Simulation summary

Task: estimate the ωB97M-V//r2SCAN+rVV10 result for the reaction HfCl4 → HfCl4* (between the inhibitors) at a full inhibitor layer of aniline (bound by aniline → aniline*; 3.3 per nm²), less one molecule per cell, on amorphous HfO₂ bearing 6.7 fluorine atoms per square nanometer (surface cell area 1.19 nm²) (remark: not checked against measurements; a lower path may exist; one patch of a glass that a learned potential made; the slab has a lower form; the top may be a constrained point on the way into the layer).
Answer: ΔETS (vs. separated reactants) -0.88 eV and energy barrier with respect to the adsorbed state 0.65 eV

Task: estimate the r2SCAN+rVV10 result for the reaction [C6H4N3]* + Mo(CO)6 → [C6H4N3]Mo(CO)5* + CO at a full inhibitor layer of benzotriazole (bound by benzotriazole → C6H4N3* + ½ H2; 5.0 per nm²) on clean TiN (100) facet (surface cell area 1.78 nm²) (remark: not checked against measurements; from a constrained structure, not a true saddle).
Answer: ΔETS (vs. separated reactants) 6.03 eV and energy barrier with respect to the adsorbed state 6.43 eV

Task: estimate the r2SCAN+rVV10 result for the reaction Hf(MeCp)2Me(OMe) → Hf(MeCp)2(OMe)* + Me* (Hf(MeCp)2Me(OMe) = methoxo(methyl)bis(methylcyclopentadienyl)hafnium) at a full inhibitor layer of aniline (bound by aniline → C6H6N* + ½ H2; 2.7 per nm²) on pristine W(110) (surface cell area 1.48 nm²) (remark: not checked against measurements; from a constrained structure, not a true saddle; its electronic state is in doubt).
Answer: ΔETS (vs. separated reactants) 2.39 eV, energy barrier with respect to the adsorbed state 3.39 eV and ΔE‡ shift of the TS level by the inhibitor (inhibited − uninhibited, best site on each) 5.47 eV

Task: estimate the rev-vdW-DF2//r2SCAN+rVV10 result for the reaction TiBr4 → TiBr3* + Br* at a full inhibitor layer of (dimethylamino)trimethylsilane (bound by SiMe3(NMe2) → SiC5H14N* + ½ H2; 1.9 per nm²), less one molecule per cell, on bare Ru(0001) (1.57 nm² cell) (remark: not checked against measurements; an unconfirmed saddle; the inhibitors move aside, over an unknown barrier).
Answer: ΔETS (vs. separated reactants) -3.31 eV, energy barrier with respect to the adsorbed state 0.49 eV and ΔE‡ shift of the TS level by the inhibitor (inhibited − uninhibited, best site on each) 0.42 eV

Task: estimate the rev-vdW-DF2//r2SCAN+rVV10 result for the reaction O-[C3H9Si]* + Ir(MeCp)(chd) → O-Ir(chd)* + [C3H9Si]MeCp (Ir(MeCp)(chd) = (1,3-cyclohexadiene)(methylcyclopentadienyl)iridium) at a full inhibitor layer of (dimethylamino)trimethylsilane (bound by SiMe3(NMe2) + H* → SiC3H9* + C2H7N; 2.8 per nm²), less one molecule per cell, on non-crystalline SiO₂ with 4.1 surface OH groups per square nanometer (surface cell area 1.45 nm²) (remark: not checked against measurements; from a constrained structure, not a true saddle; one patch of a glass that a learned potential made; the slab has a lower form).
Answer: ΔETS (vs. separated reactants) 2.81 eV and energy barrier with respect to the adsorbed state 3.44 eV

Q: What does RPBE//r2SCAN+rVV10 give for the reaction C2H2N3* + H2 → triazole + H* at a full inhibitor layer of 1,2,4-triazole (bound by triazole → C2H2N3* + ½ H2; 5.4 per nm²) on bare Cu(111) (1.48 nm² cell) (remark: r2SCAN+rVV10 missed its lab check on layers' densities and losses; a higher saddle may lie on the way; a lower path may exist; an unconfirmed saddle)?
A: The ΔETS (vs. separated reactants) is 1.25 eV and the largest barrier from a minimum on the path itself is 0.48 eV.